the SiO(a) → O(a) + Si(a) dissociation step on the Mo(110) facet was studied in optB88-vdW//rev-vdW-DF2 (remark: the same calculation in rev-vdW-DF2 missed its lab check), where its activation barrier relative to the adsorbed reactant equals 0.09 eV and its ETS relative to the gas-phase reactant equals -3.16 eV.